DFT results

HfRh6SiP3 [P-6] by DFT (r2SCAN) → volume 14.1 Å³ per atom
LaGa5 [No. 139] by DFT (r2SCAN) → reflectance (450 nm) 60 %, reflectance (550 nm) 60 %, reflectance (633 nm) 63 %, reflectance (650 nm) 63 %